Simulation summary

Cd1 Cl5 Tl3 (113) surface in C2/m by r2SCAN+rVV10 → surface energy 0.27 J/m2
Na1 P1 Sn1 in R3m by HSE06 → calculated least direct gap 1.97 eV
B8 Mo1 Sb1 Sc4 Sn1 in P3m1 by r²SCAN → density 5.39 g/cm³, cohesive energy 5.83 eV/atom, states at Fermi level 0.178 per eV per atom
Ag1 Al2 Li1 S4 (102) surface in I-4 by r²SCAN → surface energy 0.69 J/m2
B3 Lu1 O9 Sr3 in P6₃mc by an estimate of Ce³⁺'s light (r2SCAN+U ΔSCF and a learned potential's force constants, scaled to measurement) (remark: in a strongly distorted host) → estimated energy of Ce³⁺'s 5d-4f emission 2.71 eV
Ga4 N5 Sc1 in R3m by r²SCAN → formation energy -0.85 eV/atom
F8 Ni1 Pd1 (100) surface in C2, spin polarisation off by r2SCAN+rVV10 → ionization energy 9.70 eV
Ga1 Sb1 Te1 Zn1 in Pmm2 by r2SCAN+rVV10 → density 5.64 g/cm³, energy above competing phases 18 meV/atom, cohesive energy 2.86 eV/atom
Al6 Mg9 Na8 P16 Si1 in P1 by r²SCAN → calculated band gap 2.09 eV
C4 Ge1 Si3 in I-42m by r2SCAN+rVV10 → shear modulus 192 GPa, Young's modulus 446 GPa
Ag2 Hg1 S3 Sn1 Te1 in Cm by r2SCAN+rVV10 → calculated least direct gap 0.11 eV
Hf3V2Si3 in P63/mcm, (0001) surface by r²SCAN → surface energy 2.25 J/m2
Hf4 Mn1 O14 Rb3 Rh2 in P-1 by r²SCAN → mean surface energy of the equilibrium shape 0.65 J/m², share of the equilibrium shape on its main form of face 52 %, flatness of the equilibrium shape 2.31, formation energy of a 5 nm particle -2.485 eV per atom
Ag1 Cu2 Ta1 Te4 in P-42m by r²SCAN → electronic permittivity by r2SCAN 7.69
TiO2 in P-31m by r²SCAN → bulk modulus 216 GPa; vs measured: TiO2 (phase not stated): bulk modulus = 208 GPa
Al25 N27 Y2 in I-4m2 by r²SCAN → density 3.47 g/cm³, energy above competing phases 92 meV/atom, cohesive energy 5.77 eV/atom
NaY2BiS2 in P-3m1 by r²SCAN (remark: without spin-orbit coupling) → calculated band gap 0.18 eV
Ir1 Pr3 Te2 in C2/m by r²SCAN (remark: 4f moments left out) → net magnetic moment 0.00 μB/atom
RbFe(CO3)(SeO3) in R3, (10-17) surface by r2SCAN+U+rVV10 (remark: may be polar) → surface energy 0.44 J/m2
O4 Sb1 V1 (011) surface in C2/c by r²SCAN → surface energy 0.04 J/m2
K2HgCdF6 in P21/c by a fit to the RPA's screening (on r2SCAN's bands) → inverse range of the screening 1.38 Å⁻¹
B4 O8 Si1 in I-4 by HSE06 → volume 18.4 Å³/atom
In3 S2 Se3 Ti1 in Pm by r2SCAN+rVV10 → bulk modulus 38 GPa
ScIn2GaO6 in R3 by r²SCAN → volume 11.6 Å³/atom